Calculated properties

When a (100) film of Pt2Pd3Zn2 (about 13 Å thick (on the ordered crystal's own axes), with Ni for the outermost Pd) is calculated with vdW-DF-cx (remark: doubtful: the average over energy may be far from the value at the Fermi level itself, and can even change the other way), the density of electronic states g(E) within roughly 0.2 eV on either side of the Fermi level is 0.866 states/eV per atom.